We ran PBE on the (11-20) surface of InBP2 (R3m) (5.4 Å film) and found that its electron affinity is 3.93 eV.
When a (100) slab of indium aluminum nitride (InAlN2) (Pmn21, no. 31) (9.9 Å thick layer) is calculated with WC, the electron affinity is 4.24 eV.